formula & symmetry & functional & shear modulus G [GPa] & elastic modulus (E) [GPa] & transverse contraction ratio & D$_{calc}$ [g/cm3] & bulk modulus B [GPa] & elastic anisotropy index Aᵁ \\
\hline
BaSn$_2$O$_3$ & C2/c, No. 15 & r2SCAN & 18.4 & 48.3 & 0.31 & 5.60 & 42.5 & 0.57 \\
ScMg2Ga & P4/mmm & r2SCAN & 32.7 & 83.0 & 0.27 & 3.41 & 59.5 & 5.8 \\
Na6H5F & C2/m & r2SCAN & 23.3 & 54.8 & 0.17 & 1.67 & 28.0 & 0.03 \\
YCo$_9$Si$_2$ & I4$_1$/amd, No. 141 & r2SCAN & 60.5 & 162 & 0.34 & 7.65 & 158 & 0.40 \\
Ti$_8$CoCu$_3$ & P4/mmm, No. 123 & r2SCAN & 62.6 & 163 & 0.30 & 5.83 & 136 & 0.76 \\
LaNi$_3$In$_6$ & Pmmn, No. 59 & r2SCAN & 44.3 & 113 & 0.28 & 8.28 & 84.6 & 0.20 \\
Y$_4$SnBi$_3$ & Pm$\bar{3}$m, No. 221 & r²SCAN+rVV10 & 30.6 & 78.5 & 0.28 & 7.42 & 60.2 & 2.1 \\
BaMgZn & P$\bar{6}$2m, No. 189 & r2SCAN & 9.7 & 25.8 & 0.33 & 4.06 & 24.3 & 1.8 \\
YMnAl$_{11}$ & C2/m, No. 12 & r2SCAN & 46.5 & 118 & 0.27 & 3.38 & 86.5 & 0.16 \\
Ta2PdS5 & C2/m & r2SCAN & 21.9 & 58.9 & 0.35 & 6.78 & 56.4 & 18 \\
Ba$_2$As & I4/mmm, No. 139 & r²SCAN+rVV10 & 17.3 & 43.3 & 0.25 & 5.23 & 28.0 & 0.55 \\
YZrAu$_6$ & Pmm2, No. 25 & r2SCAN & 40.0 & 109 & 0.36 & 14.9 & 132 & 0.47 \\
NaMgAs & P4/nmm, No. 129 & r2SCAN & 22.7 & 56.5 & 0.24 & 2.96 & 36.6 & 0.53 \\
Ru$_2$Al$_9$ & P2$_1$/c, No. 14 & r2SCAN & 49.0 & 127 & 0.29 & 4.15 & 97.4 & 0.67 \\
C9H14O2 & P21 & r²SCAN+rVV10 & 7.1 & 17.7 & 0.24 & 1.29 & 11.0 & 0.42 \\
TiV$_5$Sb$_2$ & P$\bar{4}$m2, No. 115 & r2SCAN & 70.6 & 187 & 0.32 & 7.45 & 175 & 0.69 \\